m-HfO₂ (110) slab in vacuum (P21/c, 8 cation layers), in-plane cell optimized, areas taken as A_0 (as cut), no surface passivation | r2SCAN+rVV10 (remark: not checked against measurements) | d_1,2 (cation layers numbered from the surface, mean of both surfaces) 1.244 Å | d_2,3 (cation layers numbered from the surface, mean of both surfaces) 2.252 Å | d_3,4 (cation layers numbered from the surface, mean of both surfaces) 1.429 Å | d_4,5 (cation layers numbered from the surface, mean of both surfaces) 2.160 Å
m-Hf₀.₅Zr₀.₅O₂ (010) slab in vacuum (P21/c, 6 cation layers), alternating Hf/Zr layers, coverage of 2 HCl per 27 Å² surface cell on each side | r2SCAN+rVV10 (remark: not checked against measurements) | d_1,2 (cation layers numbered from the surface, mean of both surfaces) 2.598 Å | d_2,3 (cation layers numbered from the surface, mean of both surfaces) 2.613 Å | d_3,4 (cation layers numbered from the surface, mean of both surfaces) 2.603 Å
isolated slab with 5 metal-atom layers built from bulk ferroelectric Pca21 ZrO₂ in the (111) orientation, polar axis along c, 6 H₂O adsorbed on each surface per 46 Å² cell | r2SCAN+rVV10 (remark: not checked against measurements) | interlayer spacing between cation layers 1 and 2 (numbered from the positively polarized surface) 2.991 Å | interlayer spacing between cation layers 2 and 3 (numbered from the positively polarized surface) 2.988 Å | interlayer spacing between cation layers 3 and 4 (numbered from the positively polarized surface) 2.985 Å | interlayer spacing between cation layers 4 and 5 (numbered from the positively polarized surface) 2.975 Å
a free-standing (0001) film of 6 cation layers cut from wurtzite (P63mc) AlN, 2×2 cell, with 2 × (OH⁻ added on the positive face and H⁺ added on the negative face) per 33 Å² cell | r2SCAN+rVV10 (remark: not checked against measurements) | interlayer spacing between cation layers 1 and 2 (numbered from the positively polarized surface) 2.552 Å | interlayer spacing between cation layers 2 and 3 (numbered from the positively polarized surface) 2.433 Å | interlayer spacing between cation layers 3 and 4 (numbered from the positively polarized surface) 2.442 Å | interlayer spacing between cation layers 4 and 5 (numbered from the positively polarized surface) 2.444 Å | interlayer spacing between cation layers 5 and 6 (numbered from the positively polarized surface) 2.432 Å